formula & symmetry & method & remark & enthalpy of formation [eV atom⁻¹] & experimental value \\
\hline
trigonal PtNi8CuSn2 & P3m1 & hybrid DFT (HSE06) & doubtful: it includes the strain energy of another functional's geometry & 0.0 & - \\
tetragonal CeTi2B2 & I4/mmm & hybrid DFT (HSE06) & doubtful: it includes the strain energy of another functional's geometry & -0.3 & - \\
KBiHf2O6 & R3 & DFT (PBEsol) & doubtful: two programs disagree under PBEsol & -2.7 & - \\
cubic iron orthotitanate & Fd-3m & r2SCAN+rVV10 & doubtful: it includes the strain energy of another functional's geometry & -2.2 & formation enthalpy -1497.5 kJ/mol (ulvöspinel, 298 K) \\
monoclinic BaSrCa2Zn4Sn4 & C2/m & SCAN & doubtful: it includes the strain energy of another functional's geometry & -0.6 & - \\
orthorhombic calcium chromate & Imma & LAK & doubtful: it includes the strain energy of another functional's geometry & -2.4 & CaCrO4 (I41/amd): formation enthalpy -1379 kJ/mol (298.15 K) \\
orthorhombic Y3Ni4Pb4 & Immm & r2SCAN+rVV10 & - & -0.4 & - \\
monoclinic FeCo2S4 & C2/m & hybrid DFT (HSE06) & doubtful: the cell isn't fully relaxed & -0.6 & - \\